First-principles data

formula; functional; oxygen coverage [ML]
oxygen on Ru(0001), after 1.5 L of O2 at 200 K; kinetic Monte Carlo on PET-MAD (a learned potential); 0.46
oxygen on a monolayer of Pt on Ir(111), after 30 L of O2 at 400 K; kinetic Monte Carlo on BEEF-vdW (Quantum ESPRESSO); 0.00
O_ads on Ir(111) covered with one monolayer of Rh and then dosed with 30 L of O₂ at 200 K; kinetic Monte Carlo on BEEF-vdW (Quantum ESPRESSO); 0.51
oxygen on Co(0001), after 3 L of O2 at 350 K; kinetic Monte Carlo on BEEF-vdW (Quantum ESPRESSO); 0.32